Calculated properties

Sr2Si3 (space group Cmcm, orthorhombic), +2.4% biaxial strain in the (001) plane by DFT (r2SCAN) => computed Eg 0.00 eV